Calculated properties

Formula & Space group & Case & Functional & Remark & Result \\
\hline
Li$_{3}$Br$_{2}$Cl & Cmc2$_{1}$ & - & r2SCAN+rVV10 & - & density 2.61 g/cm³; decomposition energy ΔE$_{d}$ (compound minus competing phases) 17 meV atom⁻¹; cohesion energy 3.37 eV atom⁻¹ \\
Li2ZnGeO4 & Pmn21 & - & r2SCAN+rVV10 & - & density 4.24 g/cm³; cohesion energy 4.62 eV atom⁻¹ \\
Hf$_{3}$Ni$_{3}$Sb$_{4}$ & I-43d & compare: mixture & LDA against the same mixture & - & ΔE$_{LDA}$ vs. competing-phase mixture -2 meV atom⁻¹ \\
ScZrCd & I4mm & - & DFT-r2SCAN & - & density 6.12 g/cm³; decomposition energy ΔE$_{d}$ (compound minus competing phases) 26 meV atom⁻¹; cohesion energy 3.79 eV atom⁻¹; density of states at the Fermi energy 0.62 per eV per atom \\
RbLi2Re3O12 & R-3 & - & DFT-r2SCAN & without LO-TO splitting & ω$_{max}$(Γ) 1019 1/cm \\
famatinite-type InGa$_{3}$P$_{4}$ & I-42m & - & QSGW & - & QSGW direct band gap 2.63 eV \\
Na$_{2}$ZnTe$_{2}$ & Ibam & - & DFT-r2SCAN & - & ε$_{∞}$ 5.52 \\
SrSn & Cmcm & - & DFT-r2SCAN & - & smallest principal plasma frequency 1.73 eV; maximum plasma frequency over all directions 3.06 eV; root-mean-square band velocity at E$_{F}$ 4.93 10⁵ m/s; product of bulk resistivity and electron mean free path 40.4 10⁻¹⁶ Ω m²; ρ$_{0λ}$ along the optimal transport axis 28.2 10⁻¹⁶ Ω m²; resistivity × electron MFP, worst axis 73.6 10⁻¹⁶ Ω m² \\
Ca$_{3}$LaPd$_{4}$ & Im-3m & - & r2SCAN, quasi-harmonic to first order & - & r²SCAN orientation-averaged coefficient of linear thermal expansion at 300 K 18.3 ppm/K; mode-averaged Grüneisen parameter at 300 K calculated with the r²SCAN functional 1.92; (∂P/∂T)_V at 300 K (r2SCAN) 3.49 MPa/K \\
SrPd$_{3}$Cu$_{2}$ & P6/mmm & - & DFT-r2SCAN & - & mean atomic volume 17 Å3/atom \\
Sr$_{4}$TlGe$_{3}$ & Imm2 & - & DFT-r2SCAN & - & density 5.22 g/cm³; decomposition energy ΔE$_{d}$ (compound minus competing phases) 31 meV atom⁻¹; cohesion energy 3.25 eV atom⁻¹; density of states at the Fermi energy 0.22 per eV per atom \\
TiNb$_{2}$ & C2/m & - & DFT-r2SCAN & - & mean atomic volume 18 Å3/atom \\
Ni2BeH2 & I4/mmm & - & DFT-r2SCAN & - & computed band gap 0.0 eV \\
K$_{3}$NaAu$_{2}$P$_{2}$ & P2$_{1}$/m & - & r2SCAN+rVV10 & - & density 4.81 g/cm³; decomposition energy ΔE$_{d}$ (compound minus competing phases) 17 meV atom⁻¹; cohesion energy 2.88 eV atom⁻¹ \\
As$_{4}$SeS$_{4}$ & C2/c & - & DFT-r2SCAN & - & mean atomic volume 28 Å3/atom \\
LuYO$_{2}$Te & P4/nmm & - & DFT-r2SCAN & - & formation energy per atom -3.2 eV atom⁻¹ \\